Simulation summary

crystal & space group & theory & formation energy per atom [eV per atom] \\
\hline
Mo3CoB3 & Cmcm & MACE-MPA-0 (machine-learned potential) & -0.51 \\
Mo1 Re1 S4 & Pm, #6 & r2SCAN+D3(BJ)-ATM & -0.75 \\